Relaxed structures from a DFT study of a free-standing 1.06 nm diameter [100] nanowire of Os2Al3 (I4/mmm); 20 atoms per repeat

They can include metastable forms, forms that only their symmetry keeps from distorting, and reference structures, such as a clean host or a free molecule. Many lattices were held, and may come from another functional.

A wire (12 Al and 8 Os atoms), relaxed in PBEsol:
20
Lattice="3.1061 0 0 0 21.8 0 0 -10.9 18.8793" pbc="T F F"
Al 0 4.44 4.873
Al 0 7.617 5.135
Os 1.553 3.031 6.192
Os 1.553 5.925 6.216
Os 1.553 8.86 6.668
Al 0 1.6 7.506
Al 0 4.378 7.754
Al 0 7.195 7.85
Os 1.553 8.825 9.148
Os 1.553 2.72 9.205
Os 1.553 5.743 9.348
Al 0 7.442 10.52
Al 0 1.351 10.59
Al 0 4.155 10.67
Al 1.553 9.177 11.835
Al 1.553 5.884 11.945
Al 1.553 2.592 12.536
Os 0 7.582 13.051
Os 0 4.388 13.27
Al 1.553 6.094 14.48

A wire (12 Al and 8 Os atoms), relaxed in r2SCAN:
20
Lattice="3.1061 0 0 0 21.8 0 0 -10.9 18.8793" pbc="T F F"
Al 0 4.433 4.908
Al 0 7.628 5.181
Os 1.553 2.994 6.187
Os 1.553 5.933 6.206
Os 1.553 8.911 6.652
Al 0 1.605 7.529
Al 0 4.371 7.744
Al 0 7.217 7.842
Os 1.553 2.699 9.225
Os 1.553 8.815 9.17
Os 1.553 5.745 9.337
Al 0 7.422 10.512
Al 0 1.355 10.613
Al 0 4.169 10.65
Al 1.553 9.161 11.818
Al 1.553 5.877 11.942
Al 1.553 2.611 12.499
Os 0 7.579 13.043
Os 0 4.383 13.27
Al 1.553 6.092 14.465

A wire (12 Al and 8 Os atoms, net moment 1.7 μB), relaxed in r2SCAN:
20
Lattice="3.1061 0 0 0 21.8 0 0 -10.9 18.8793" pbc="T F F"
Al 0 4.428 4.91
Al 0 7.612 5.165
Os 1.553 2.999 6.195
Os 1.553 5.933 6.209
Os 1.553 8.908 6.649
Al 0 1.61 7.535
Al 0 4.372 7.753
Al 0 7.202 7.841
Os 1.553 8.829 9.123
Os 1.553 2.705 9.234
Os 1.553 5.76 9.342
Al 0 7.445 10.513
Al 0 1.341 10.601
Al 0 4.175 10.652
Al 1.553 5.886 11.942
Al 1.553 9.146 11.851
Al 1.553 2.613 12.479
Os 0 7.571 13.06
Os 0 4.385 13.263
Al 1.553 6.079 14.475
